HfZrBeGe₃Se (Cmcm) was studied in r2SCAN meta-GGA, where its elongation of the Wulff shape equals 1.03 and its percentage area of the main crystallographic form in the equilibrium habit equals 59 %.

Within r2SCAN meta-GGA, cubic lanthana (Ia3̄) is found to have an elongation of the Wulff shape of 1, a flatness of the crystal's equilibrium form of 1, a surface energy weighted by Wulff facet area fractions of 0.75 J/m2 and an E_form (5 nm NP) of -3.558 eV atom⁻¹.

CuOsO₄ (I4₁md) was studied in r2SCAN meta-GGA (remark: with most of the surface rearranged), where its elongation of the Wulff shape equals 1, its flatness of the crystal's equilibrium form equals 1.07, its surface energy weighted by Wulff facet area fractions equals 0.83 J/m2, its E_form (5 nm NP) equals -0.881 eV atom⁻¹ and its sphericity of the equilibrium crystal shape equals 0.96.

Within r2SCAN+rVV10, CsAuTlIn₃ (P4/mmm) is found to have an elongation of the Wulff shape of 1, a flatness of the crystal's equilibrium form of 3.03, a percentage area of the main crystallographic form in the equilibrium habit of 63 %, a surface energy weighted by Wulff facet area fractions of 0.28 J/m2, an E_form (5 nm NP) of -0.157 eV atom⁻¹ and a sphericity of the equilibrium crystal shape of 0.72.

Ta₁₄AuS₂ (R3̄) was studied in r2SCAN meta-GGA, where its elongation of the Wulff shape equals 1, its flatness of the crystal's equilibrium form equals 1, its percentage area of the main crystallographic form in the equilibrium habit equals 19 %, its surface energy weighted by Wulff facet area fractions equals 2.48 J/m2, its E_form (5 nm NP) equals 0.039 eV atom⁻¹ and its sphericity of the equilibrium crystal shape equals 0.97.

2H-niobium disulfide (P6₃/mmc) was studied in r2SCAN+rVV10, where its elongation of the Wulff shape equals 1, its flatness of the crystal's equilibrium form equals 4.29, its percentage area of the main crystallographic form in the equilibrium habit equals 68 %, its surface energy weighted by Wulff facet area fractions equals 0.42 J/m2, its E_form (5 nm NP) equals -1.133 eV atom⁻¹ and its sphericity of the equilibrium crystal shape equals 0.66.

TaNb2O6 (P42/mnm) was studied in r2SCAN meta-GGA, where its elongation of the Wulff shape equals 1.05, its flatness of the crystal's equilibrium form equals 1, its surface energy weighted by Wulff facet area fractions equals 1.18 J/m2, its E_form (5 nm NP) equals -2.701 eV atom⁻¹ and its sphericity of the equilibrium crystal shape equals 0.94.

Within r2SCAN meta-GGA, Ho6AsP4 (Cmcm) is found to have an elongation of the Wulff shape of 1.04, a flatness of the crystal's equilibrium form of 1.03, a percentage area of the main crystallographic form in the equilibrium habit of 49 %, a surface energy weighted by Wulff facet area fractions of 0.99 J/m2, an E_form (5 nm NP) of -1.493 eV atom⁻¹ and a sphericity of the equilibrium crystal shape of 0.87.

CsSn₇Se₈S₆ (R3̄) was studied in r2SCAN+rVV10, where its elongation of the Wulff shape equals 1, its flatness of the crystal's equilibrium form equals 2.83, its percentage area of the main crystallographic form in the equilibrium habit equals 54 %, its surface energy weighted by Wulff facet area fractions equals 0.25 J/m2, its E_form (5 nm NP) equals -0.486 eV atom⁻¹ and its sphericity of the equilibrium crystal shape equals 0.75.

Within r2SCAN+rVV10, In5Bi2Te (Cm) is found to have an elongation of the Wulff shape of 1.03, a flatness of the crystal's equilibrium form of 1.07, a percentage area of the main crystallographic form in the equilibrium habit of 17 %, a surface energy weighted by Wulff facet area fractions of 0.47 J/m2, an E_form (5 nm NP) of 0.024 eV atom⁻¹ and a sphericity of the equilibrium crystal shape of 0.95.

Within r2SCAN meta-GGA, W₃P (I4̄2m) is found to have an elongation of the Wulff shape of 1.29, a flatness of the crystal's equilibrium form of 1, a percentage area of the main crystallographic form in the equilibrium habit of 62 %, a surface energy weighted by Wulff facet area fractions of 2.05 J/m2, an E_form (5 nm NP) of 0.144 eV atom⁻¹ and a sphericity of the equilibrium crystal shape of 0.88.

Within r2SCAN meta-GGA, BaTaO3 (Pm-3m) is found to have an elongation of the Wulff shape of 1, a flatness of the crystal's equilibrium form of 1, a surface energy weighted by Wulff facet area fractions of 1.28 J/m2, an E_form (5 nm NP) of -3.009 eV atom⁻¹ and a sphericity of the equilibrium crystal shape of 0.98.